Calculated properties

At the PBEsol level, HfWO5 (space group Pmn2_1, no. 31) ((010) biaxial strain, ε = +1%) shows a volume of 14 Å³/atom.